Computed values

1. TiO2 (P6422): GGA-PBEsol static dielectric constant 8.1; vs measured: TiO2 (phase not stated): static permittivity = 100 (typical value)
2. TiGe (F-43m): PW91 calculated min. direct gap 0.197 eV